{"formula": "Sn3Se5S", "sg": "R3, #146", "case": "2D form, 2L", "xc": "PBE+D3(BJ)", "average nearest-neighbour interatomic distance [Å]": 2.667, "out-of-plane distance between the outermost atoms [Å]": 9.204, "mean interlayer distance [Å]": 5.993}
{"formula": "MnP-type PdSi", "sg": "Pnma", "case": "(100) surface, 11.2 Å film", "xc": "GGA-PBE", "average nearest-neighbour interatomic distance [Å]": 2.433, "geometric slab thickness excluding atomic radii [Å]": 10.19, "minimum atomic pair distance r_min [Å]": 2.385}
{"formula": "Zn3Nb", "case": "thin film exposing the (111) face, ≈9 Å thick, Zn → Ir substitution at the outermost Zn sites", "xc": "GGA-PBE", "average nearest-neighbour interatomic distance [Å]": 2.661, "out-of-plane distance between the outermost atoms [Å]": 6.819, "nearest-neighbour separation between a substitutional atom and the host film [Å]": 2.584}
{"formula": "TaNbP2", "sg": "Pmm2", "case": "(010) surface, 14.9 Å film", "xc": "GGA-PBEsol", "average nearest-neighbour interatomic distance [Å]": 2.481, "geometric slab thickness excluding atomic radii [Å]": 13.27, "minimum atomic pair distance r_min [Å]": 2.380}
{"formula": "IrMoO5", "sg": "Amm2", "case": "(010) surface, 5.9 Å film", "xc": "GGA-PBE", "average nearest-neighbour interatomic distance [Å]": 1.890, "geometric slab thickness excluding atomic radii [Å]": 4.875, "minimum atomic pair distance r_min [Å]": 1.827}
{"formula": "3R-niobium diselenide", "case": "2D form, 3L", "xc": "PBE+D3(BJ)", "average nearest-neighbour interatomic distance [Å]": 2.596, "out-of-plane distance between the outermost atoms [Å]": 15.86, "mean interlayer distance [Å]": 6.240}
{"formula": "VTiO4 (100)", "sg": "Cmmm, #65", "case": "12.9-Å-thick slab", "xc": "GGA-PBEsol", "average nearest-neighbour interatomic distance [Å]": 1.835, "geometric slab thickness excluding atomic radii [Å]": 12.56, "minimum atomic pair distance r_min [Å]": 1.739}
{"formula": "PdAuSn8", "sg": "C222", "case": "(010) surface, 11.8 Å film", "xc": "GGA-PBE", "average nearest-neighbour interatomic distance [Å]": 2.813, "geometric slab thickness excluding atomic radii [Å]": 8.684, "minimum atomic pair distance r_min [Å]": 2.776}